First-principles data

compound; symmetry; system; functional; result
Cu4 In3 O8 Sc1; P2/m, #10; point defect S(O) (site 2 of 4), 1 in 16; MACE-MPA-0 (machine-learned potential); substitution energy E_sub 2.94 eV
Pt1 Ta1 Zn2; P4mm, #99; -; r2SCAN; "density of electronic states g(E) within roughly 0.2 eV on either side of the Fermi level 0.281 states/eV per atom; average vF 6.122 10⁵ m/s"